First-principles data

crystal & method & remark & activation energy for migration of the Y–vacancy pair on Rh sites [eV] \\
\hline
Y diffusion in Rh (bulk) & PBEsol & the same calculation in r2SCAN missed its lab check & 1.94 \\